{"formula": "Sn2NiF6", "sg": "P-3", "case": "(10-10) surface, 5.1 Å film", "xc": "hybrid DFT (HSE06)", "net spin moment [μB/atom]": 0.22}